DFT results

formula; system; method; remark; result
freestanding (011)-oriented ZrO2 thin film 12 cation layers thick, cut from the ferroelectric orthorhombic Pca2_1 phase; polar c axis, bare surfaces, positive and negative faces defined by the polarization before relaxation; one-shot HSE06 on r2SCAN+rVV10 orbitals and geometries; "not checked against measurements; the film left that phase as it relaxed, and what it became depends on the search"; "excess energy per surface area (mean of both faces, relative to the crystal) 1.240 J/m²; energy relative to the bulk monoclinic (P21/c) phase 306.4 meV per cation"
vacuum-separated HfO2 (112) slab containing 8 cation planes and constructed from the tetragonal structure (space group P42/nmc); Miller indices referred to a 3.6 × 3.6 × 5.2 Å cell, under +3% biaxial strain, clean surfaces; r2SCAN+rVV10; "not checked against measurements; the film left that phase as it relaxed, and what it became depends on the search"; "excess energy per surface area (mean of both faces, relative to the equally strained crystal) 1.727 J/m²; energy relative to the bulk monoclinic (P21/c) phase without strain 695.8 meV per cation; magnitude of the difference between its faces' vacuum levels 0.00 eV"
freestanding (001)-oriented Hf0.5Zr0.5O2 thin film 6 cation layers thick, cut from the ferroelectric orthorhombic Pca2_1 phase; P ∥ c, alternating Hf/Zr planes, 1×2 cell, 1 adsorbed F⁻ (+ face) and 1 O → F (− face) per 53 Å²; r2SCAN on r2SCAN+rVV10 geometries; "not checked against measurements; includes the effect of the field from its faces' net charge"; "excess energy per surface area (mean of both faces, relative to the crystal and free HF and H2O at 0 K) 1.456 J/m²; energy relative to the bulk monoclinic (P21/c) phase and free HF and H2O at 0 K 455.8 meV per cation"